Computed values

Cr<sub>2</sub>TiW<sub>2</sub>N<sub>5</sub> in P-6m2, #187, P-6m2 atomic arrangement with 10% mixed pairs
functional: r²SCAN
remark: doubtful: it includes the strain energy of another functional's geometry
energy relative to the P3m1 order with 10% unlike pairs: 0.598 meV/atom